First-principles data

Crystal & System & Method & Remark & Removal energy (at the easiest site found, with any ligands taken from the surface) [eV] \\
\hline
mono-H-terminated Si(100)-(2×1) (one H bonded to each dimer atom) following adsorption of 2.5 HF per nm² & removal of one surface atom as SiF2(g), periodic surface cell, 1.18 nm² in area & HSE06//r2SCAN+rVV10 & not checked against measurements; a rebuilt layer, which a real surface needn't reach; an upper bound & 1.74 \\